First-principles data

hybrid DFT (HSE06) run on wurtzite AlN (P63mc), Ta on Al's site, charge +1, spin 1/2, about Cs symmetry, nucleus: Al with 4 N at 1.88 to 1.91 Å, 3.26 Å from the atom with the most spin (remark: the isotropic part lacks core polarization) finished: principal ²⁷Al hyperfine value (smallest in size) = 24.1 MHz, principal ²⁷Al hyperfine value (middle in size) = 24.7 MHz, principal ²⁷Al hyperfine value (largest in size) = 31.2 MHz
hybrid DFT (HSE06) run on alpha-aluminium oxide (R-3c, no. 167), Al-site Mo (Mo_Al), charge -1, spin 1, about C3 symmetry, nucleus: Al with 6 O at 1.80 to 1.99 Å, 3.49 Å from the atom with the most spin, mean of 3 alike (remark: the isotropic part lacks core polarization) finished: principal ²⁷Al hyperfine value (smallest in size) = 7.77 MHz, principal ²⁷Al hyperfine value (middle in size) = 7.89 MHz, principal ²⁷Al hyperfine value (largest in size) = 10.0 MHz